DFT results

- dissociation of adsorbed MoCl5 into adsorbed MoCl4 and Cl on B-precovered Mo(110) (23.2 B atoms per nm²), 1.12 nm² cell: optB88-vdW//rev-vdW-DF2 (remark: the same calculation in rev-vdW-DF2 missed its lab check on clean surfaces' barriers; an adsorbed state may be short-lived; the saddle is mainly another motion than the bond's breaking; further bonds break past the saddle) activation barrier for the back reaction starting from separately adsorbed products 3.30 eV